Simulation summary

Compound & Space group & Case & Functional & Linear thermal expansivity α averaged over 300–1100 K in molecular dynamics with a DFT-corrected ML force field [ppm/K] \\
\hline
orthorhombic GeNi & Pnma, No. 62 & temperature: 1100 & PET-MAD corrected by r²SCAN, by classical dynamics & 15.9 \\